MACE-MPA-0 (machine-learned potential) gives the (100) surface of CrRu2 in C2/m (13.9 Å film) a surface energy of 2.88 J/m².

SevenNet-0 (machine-learned potential) predicts that the (001) surface plane of scheelite-type RbReO4 (film 9.7 angstroms in thickness) has a surface energy of 0.15 J/m².

DFT-HSE06 predicts that the (110) surface plane of HfMoSi4 in No. 123 (film 9.1 angstroms in thickness) (remark: doubtful: it includes the strain energy of another functional's geometry) has a surface energy of 1.95 J/m².

DFT-PBEsol predicts that the (100) surface plane of RbCuFCl2 in No. 140 (film 14.6 angstroms in thickness) has a surface energy of 0.20 J/m².

r2SCAN+SOC gives the (11-20) surface of ZrAuCu in P-6m2 (13.4 Å film) (remark: doubtful: it includes the strain energy of another functional's geometry) a surface energy of 1.98 J/m².

DFT-r2SCAN predicts that the (101) surface plane of Hf2IrCo2 in No. 127 (film 9.1 angstroms in thickness) has a surface energy of 2.28 J/m².

DFT-PBEsol gives the (10-10) surface plane of BaO in No. 194 (film 11.7 angstroms in thickness) a surface energy of 0.47 J/m².

r2SCAN+SOC gives the (311) surface plane of La3Sb in No. 221 (film 8.9 angstroms in thickness) (remark: doubtful: it includes the strain energy of another functional's geometry) a surface energy of 0.84 J/m².

DFT-r2SCAN gives the (001) surface plane of ScBiO3 in No. 14 (film 15.0 angstroms in thickness) a surface energy of 0.50 J/m².

PET-OMat-S (machine-learned potential) predicts that the (110) surface plane of TaW2Mo in No. 99 (film 4.5 angstroms in thickness) has a surface energy of 2.86 J/m².

DFT-r2SCAN gives the (100) surface plane of Nb3Rh7 in No. 12 (film 20.6 angstroms in thickness) a surface energy of 2.46 J/m².

DFT-r2SCAN gives the (110) surface plane of Co3Pt4Cu in No. 123 (film 3.8 angstroms in thickness) a surface energy of 2.16 J/m².

DFT-HSE06 predicts that the (100) surface of Al4PAs2Sb in I-42m (11.5 Å film) has a surface energy of 1.15 J/m².

AM05 predicts that the (100) surface of Ag8Al in I4/mmm (8.5 Å film) (remark: doubtful: it includes the strain energy of another functional's geometry) has a surface energy of 1.29 J/m².

DFT-HSE06 predicts that the (11-20) surface plane of CoNi5 in No. 187 (film 4.9 angstroms in thickness) (remark: doubtful: it includes the strain energy of another functional's geometry) has a surface energy of 1.64 J/m².

DFT-PBEsol gives the (110) surface of Y5CuGa4 in P4/mmm (9.8 Å film) a surface energy of 1.14 J/m².

TM gives the (010) surface plane of Cu2HgGeS3Se in No. 8 (film 11.7 angstroms in thickness) (remark: doubtful: it includes the strain energy of another functional's geometry) a surface energy of 0.51 J/m².

DFT-r2SCAN gives the (100) surface plane of Y2MnAsO8 in No. 119 (film 3.5 angstroms in thickness) a surface energy of 0.73 J/m².

optB88-vdW gives the (100) surface plane of Hg3Zn2Te5 in No. 44 (film 4.5 angstroms in thickness) (remark: doubtful: it includes the strain energy of another functional's geometry) a surface energy of 0.25 J/m².

rigid-ion Morse (force field) gives the (110) surface plane of Sr2Zr3O8 in No. 12 (film 11.2 angstroms in thickness) a surface energy of 1.37 J/m².

PET-OMat-S (machine-learned potential) gives the (100) surface of Zr6MoAg in C2/m (11.6 Å film) a surface energy of 1.43 J/m².

DFT (LDA) gives the (100) surface of TiMoN in P4/nmm (7.6 Å film) (remark: doubtful: it includes the strain energy of another functional's geometry) a surface energy of 3.03 J/m².

DFT-PBEsol gives the (110) surface plane of Ca3Pd2Ag in No. 123 (film 7.5 angstroms in thickness) a surface energy of 0.78 J/m².

SCAN+rVV10 predicts that the (010) surface of RbKC2 in Pnma (11.4 Å film) (remark: doubtful: it includes the strain energy of another functional's geometry) has a surface energy of 0.33 J/m².

AM05 gives the (10-10) surface of Mg4Pd2Ag3 in P-3m1 (7.8 Å film) (remark: doubtful: it includes the strain energy of another functional's geometry) a surface energy of 1.37 J/m².

DFT-PBEsol gives the (11-20) surface plane of Ca4Ag2ZnGa in No. 166 (film 5.1 angstroms in thickness) a surface energy of 0.69 J/m².

r2SCAN+D3(BJ) predicts that the (100) surface plane of Ge9C in No. 44 (film 7.7 angstroms in thickness) (remark: doubtful: it includes the strain energy of another functional's geometry) has a surface energy of 1.15 J/m².

AM05 predicts that the (100) surface plane of HgZn2SSe2 in No. 119 (film 8.0 angstroms in thickness) has a surface energy of 0.33 J/m².

DFT-HSE06 predicts that the (010) surface plane of BaCuSn in No. 12 (film 8.7 angstroms in thickness) (remark: doubtful: it includes the strain energy of another functional's geometry) has a surface energy of 0.78 J/m².

PET-OMat-S (machine-learned potential) gives the (11-20) surface plane of CdZn4Se2Te3 in No. 160 (film 8.4 angstroms in thickness) a surface energy of 0.16 J/m².

DFT-HSE06 predicts that the (110) surface plane of PdZn8 in No. 139 (film 11.5 angstroms in thickness) (remark: doubtful: it includes the strain energy of another functional's geometry) has a surface energy of 1.07 J/m².

DFT-HSE06 gives the (001) surface plane of SrPtIn in No. 198 (film 14.0 angstroms in thickness) (remark: doubtful: it includes the strain energy of another functional's geometry) a surface energy of 0.75 J/m².